Formula  Space group  System  Theory  Result
PbGe2C  P3m1  at 1.5 GPa  DFT (LDA)  density of electronic states g(E) within roughly 0.2 eV on either side of the Fermi level 0.455 states/eV per atom
PtWS2Se2  C2/m  at 1 GPa  r2SCAN+rVV10  density of electronic states g(E) within roughly 0.2 eV on either side of the Fermi level 0.423 states/eV per atom
InBaSb  I4_1md  -  DFT-PBE  density of electronic states g(E) within roughly 0.2 eV on either side of the Fermi level 0.480 states/eV per atom
diiridium phosphide (Ir2P)  Fm-3m  -  optB86b-vdW  density of electronic states g(E) within roughly 0.2 eV on either side of the Fermi level 0.303 states/eV per atom; average vF 9.846 10⁵ m/s
WNbO4  Cmmm  +3% biaxial strain in the (001) plane  PW91  density of electronic states g(E) within roughly 0.2 eV on either side of the Fermi level 0.514 states/eV per atom
B2 rhodium aluminide  -  at 5 GPa  DFT-PBE  density of electronic states g(E) within roughly 0.2 eV on either side of the Fermi level 0.268 states/eV per atom; average vF 5.709 10⁵ m/s
barium iron tantalate (Ba2FeTaO6)  P4/mmm  -  revPBE  density of electronic states g(E) within roughly 0.2 eV on either side of the Fermi level 0.222 states/eV per atom; spin polarisation of the electronic states near the Fermi level -61.61 %; maximum local spin moment 3.409 μ_B
YScIr4  F-43m  -  optB88-vdW  density of electronic states g(E) within roughly 0.2 eV on either side of the Fermi level 0.627 states/eV per atom
TaWCSi  R3m  -  WC  density of electronic states g(E) within roughly 0.2 eV on either side of the Fermi level 0.724 states/eV per atom; average vF 4.189 10⁵ m/s
Ti2HfN2O  I4mm  -  DFT (LDA)  density of electronic states g(E) within roughly 0.2 eV on either side of the Fermi level 0.466 states/eV per atom
SnGeN2  P-6m2  on the lattice of ZnGeN2  rev-vdW-DF2  density of electronic states g(E) within roughly 0.2 eV on either side of the Fermi level 0.465 states/eV per atom
HfCaH6  R-3m  on the lattice of SrHfH6  AM05  density of electronic states g(E) within roughly 0.2 eV on either side of the Fermi level 0.059 states/eV per atom